the (211) CsCl-type ZnTi surface was studied in DFT-r2SCAN, where its workfunction equals 4.01 eV.

The (310) surface of Mo (space group Im-3m) was studied in DFT-r2SCAN, where its workfunction equals 3.84 eV. In experiments on the (310) surface of Mo (Im-3m), the work function is 4.13 eV ((310) face, relative to emitter average, field emission).

the (111) cubic rhenium trioxide surface was studied in DFT-PBE, where its workfunction equals 6.04 eV. In the lab, ReO3 (Pm-3m) shows a work function of 6.75 eV (polycrystalline thin film).

the (010) B33 PdZr surface was studied in DFT-r2SCAN, where its workfunction equals 3.76 eV.

The (111) surface of La3Zn (space group Pm-3m) was studied in DFT-r2SCAN, where its workfunction equals 3.00 eV.

Within DFT-r2SCAN, the (110) Heusler Pd2YSb surface is found to have a workfunction of 3.45 eV.

Within DFT-r2SCAN, the (110) AlNbNi2 surface (space group Fm-3m) (spin polarization neglected) is found to have a workfunction of 4.33 eV.

Within DFT-r2SCAN, the (210) B2 AlSc surface is found to have a workfunction of 3.62 eV.